DFT results

Na2AlBC2 (P-6m2), at 2 GPa by LDA (remark: doubtful) -> lowest zone-centre optic mode frequency (negative when imaginary) 126.9 cm⁻¹
monoclinic InGa2Al3As6 (Pm, #6), [010]–[001] shear strain: +1.5% by PBEsol -> mean nearest-neighbour distance 2.469 Å, minimum first-shell distance around In 2.576 Å, maximum first-shell In–neighbour separation r_max 2.607 Å